According to PBEsol on HSE06 geometries, the strontium–yttrium complex (SrLa–YLa) in A-type La2O3 (charge 0, spin 1/2, about C1 symmetry, nucleus: Sr with 7 O at 2.42 to 2.88 Å, part of the defect, 2.72 Å from the atom with the most spin) (remark: a lower, rearranged state exists; the isotropic part lacks core polarization) has an isotropic hyperfine interaction constant A_iso for ⁸⁷Sr of 4.46 MHz and a b(⁸⁷Sr) (hyperfine convention A∥ = a + 2b) of 0.26 MHz.
At the r2SCAN meta-GGA level, Sr on Hf's site next to a vacancy of O in HfZrO4 [Pc] (polar orthorhombic phase, Hf and Zr in alternate (001) planes, charge 0, on the O site with 2 Hf at 2.04 to 2.13 Å and 1 Zr at 2.17 Å) shows a q_Bader(O) for one atom 4.8 Å from the defect center of -1.33 e and a q_Bader(Zr) for one atom 5.2 Å from the defect center of 2.67 e.